DFT results

oxygen vacancy near the interface of nitridation-treated SiO2 on the polar surfaces of 4H-SiC, 2.3 Å into the amorphous SiO2 from interface 1, the Si face, (0001), of 4H-SiC against nitrided SiO2, total charge +1, reaction: Si-H-Si → Si-Si + H on a nearby anion by r²SCAN + transition-state theory with a kT/h prefactor (remark: one path at one site in one model; a higher saddle may be missing; not checked against measurements) -> log10(k_forward [s⁻¹]), ZPE included, at 125 °C -21.9, log10(k_forward [s⁻¹]), ZPE included, at 400 °C -7.5
regular aluminum-oxygen bond near the interface of amorphous Al2O3 on amorphous SiO2, 0.6 Å into the amorphous Al2O3 from interface 1, total charge 0, reaction: among the atoms of Al-O + HF, a step that breaks Al-O, Al-O, Al-F and O-H and forms Al-F, Al-F, O-H and O-H by HISS + transition-state theory with a kT/h prefactor (remark: one path at one site in one model; a more direct path may be much lower; not checked against measurements) -> log10(k_forward [s⁻¹]), ZPE included, at 125 °C -19.9, log10(k_forward [s⁻¹]), ZPE included, at 400 °C -6.2, log10 k_−1 (k_−1 in s⁻¹, reverse step, ZPE-corrected) at 125 °C -15.9, log10 k_−1 (k_−1 in s⁻¹, reverse step, ZPE-corrected) at 400 °C -3.9
an O vacancy near the interface of SiO2 on Si(001), 0.0 Å into the Si from interface 1, total charge 0, reaction: among the atoms of Si-Si + HCl, a step that breaks Si-Si and Cl-H and forms Si-H, Si-H and Si-Cl by HSE06 + transition-state theory with a kT/h prefactor (remark: one path at one site in one model; a more direct path may be much lower; not checked against measurements) -> log10(k_forward [s⁻¹]), ZPE included, at 125 °C -1.0, log10(k_forward [s⁻¹]), ZPE included, at 400 °C 4.9, log10 k_−1 (k_−1 in s⁻¹, reverse step, ZPE-corrected) at 125 °C 7.0, log10 k_−1 (k_−1 in s⁻¹, reverse step, ZPE-corrected) at 400 °C 9.6
N3≡Ga• dangling bond near the SiO2/GaN polar-face interfaces, 0.7 Å into the GaN from interface 1, the Ga face, (0001), of GaN against SiO2, total charge 0, reaction: Ga• + H2S → Ga-SH + H by r²SCAN + transition-state theory with a kT/h prefactor (remark: one path at one site in one model; a route with other bond changes is lower; the released atom ends up bonded, not free; more than one step, with one saddle converged; not checked against measurements) -> log10(k_forward [s⁻¹]), ZPE included, at 125 °C -5.9, log10(k_forward [s⁻¹]), ZPE included, at 400 °C 2.0, log10 k_−1 (k_−1 in s⁻¹, reverse step, ZPE-corrected) at 125 °C 4.1, log10 k_−1 (k_−1 in s⁻¹, reverse step, ZPE-corrected) at 400 °C 7.9